DFT results

TM gives Au₂Pd₉Nb (space group I4/mmm, No. 139) a theoretical E_gap of 0.00 eV.